{"compound": "Rb₂KNaPt₂C₄", "space_group": "#8", "method": "r²SCANh", "excess enthalpy over a mechanical mixture of P3m1 RbKPtC₂ and P3m1 RbNaPtC₂ [meV atom⁻¹]": -0.705}